DFT results

CuAgCdSiSe$_2$Te$_2$ (P1)
functional: PET-MAD-S 1.6 (machine-learned potential)
Voigt–Reuss–Hill shear modulus: 17.66 GPa
Hill-averaged Young's modulus: 47.46 GPa
ν (Hill average): 0.344
polycrystalline P-wave velocity: 3.627 km s⁻¹
transverse wave speed c$_T$ in a polycrystalline solid: 1.770 km s⁻¹
elastic Debye temperature θ$_D$: 198.0 K

V$_2$Ni$_7$ (C2/m)
functional: SevenNet-l3i5 (machine-learned potential)
remark: without LO-TO splitting
highest optical phonon frequency at Γ: 407 cm⁻¹

Ta$_3$NbW$_2$Co$_2$ (Pmm2)
functional: GGA-PBEsol
ΔE$_f$: -0.1 eV/atom

Au$_2$CoSn (Fm$\bar{3}$m)
functional: GGA-PBEsol
remark: not the ground state; doubtful
density of states N(E) averaged over approximately E$_F$ ± 0.2 eV: 1.149 states/eV per atom

Mn4Co2SnSi (P-4m2)
functional: PET-OMat-S (machine-learned potential)
B$_0$: 194 GPa

Ca$_2$HfTiO$_6$ (P4/mcc)
functional: rSCAN
remark: doubtful: it includes the strain energy of another functional's geometry
ΔE$_f$: -3.6 eV/atom

Sr2Ca2AsBiO (I4mm), +3% biaxial strain in the (110) plane
functional: GGA-PBEsol
volume: 27 Å³ per atom

Hg$_3$SnPb$_2$As$_3$Sb$_3$ (Cm)
functional: GGA-PBEsol
elastic Debye temperature θ$_D$: 140.1 K

Sc$_3$Ti$_3$FeBiSb (P$\bar{6}$2m)
functional: r²SCAN
net magnetization: 0.3 Bohr magnetons per atom

BaFeS2O8 (P-3m1), +1.5% uniaxial strain along [0001]
functional: HSE
average transverse strain: -0.336 %

Y$_2$Pt$_{10}$Cd$_3$Ga (Amm2)
functional: PET-OMat-S (machine-learned potential)
remark: without LO-TO splitting
highest optical phonon frequency at Γ: 194 cm⁻¹

B6PBi3Sb2 (P3m1), +2.4% uniaxial strain along [1-100]
functional: vdW-DF2
volume: 20 Å³ per atom